{"compound": "amorphous SiO2 with 4.1 OH per nm²", "system": "band of the rock of CH3 bonded to N (the lower in wavenumber of 2 such; one mode per cell) at the reacting site after the step (O)2Hf(NEtMe)2* + H2O → (O)2Hf(NEtMe)(OH)* + HNEtMe (earlier: Hf(NEtMe)4 binds at O-H and loses NEtMe as HNEtMe, then the grafted group loses NEtMe as HNEtMe to another O-H), 1.5 nm² cell", "method": "GGA-PBEsol", "remark": "not checked against measurements; one small patch, and a learned potential made the glass; the product may have lower forms; rough, from few k-points", "infrared intensity (per cell, summed over both in-plane directions) [km/mol]": 4.0}